DFT results

* monoclinic HfO2 (space group P21/c), Si on Hf's site next to interstitial H, net spin 0 μB at charge +1 and 1 μB at charge 0: r2SCAN + one-dimensional multiphonon theory with HSE06 coupling (remark: one charge is never the lowest (negative U); one vibration describes it poorly; the host also self-traps holes; such values missed their lab check badly, and real capture can be far faster) hole-capture cross section of the 0 charge state at 300 K, direct multiphonon process 1.3e-18 cm²
* 4H-SiC (space group P63mc), Cl on C's site next to a vacancy of Si, on the hexagonal site of C and the quasi-cubic site of Si, net spin 1 μB at charge 0 and 0 μB at charge -1: HSE06 + one-dimensional multiphonon theory (remark: the carrier changes its orbital on the way; other routes probably dominate; such values missed their lab check badly, and real capture can be far faster) electron-capture cross section of the 0 charge state at 300 K, direct multiphonon process 1.4e-18 cm², electron-capture cross section of the 0 charge state at 150 K, direct multiphonon process 1.2e-18 cm², electron-capture cross section of the 0 charge state at 450 K, direct multiphonon process 2.4e-18 cm², direct multiphonon rate coefficient for electron capture at T = 300 K into the defect with initial charge q = 0 2.7e-11 cm³/s, apparent activation energy for thermally activated electron capture, from σ<sub>n</sub>(T) near 300 K, capture at charge 0 0.02 eV